Simulation summary

Compound  Case  Theory  Remark  Result
interfacial Co in the Mo(110)/Si3N4(0001) coincidence interface (beta polymorph of Si3N4)  solute coverage 1 atom per 1.05 nm², 15:2 coincidence cell, 19.5° rotation, Si3N4 strained 3.6% and 1.5%  RPBE  the same calculation in r2SCAN missed its lab check; an idealized interface, with no sites tried inside the Si3N4; the fracture surfaces are metastable; the parted face has a broken bond, near which the guest sits; includes a transfer of charge that parted faces wouldn't have  Rice-Wang change in the work of separation per solute atom (negative if embrittling) (solute on the Si3N4 fracture surface) 0.13 eV
a Ga vacancy with added H near the interface of amorphous SiO2 on β-Ga2O3(-201)  2.5 Å into the β-Ga2O3 from interface 1  r²SCAN  one site in one model; includes a wider rearrangement of the stack; not checked against measurements  binding energy (positive if bound) relative to a free H atom (charge +1 before and after) 4.57 eV; binding energy (positive if bound) relative to a free H atom (charge 0 before and after) 4.69 eV; binding energy (positive if bound) relative to a free H atom (Fermi level at the VBM of β-Ga2O3) 4.99 eV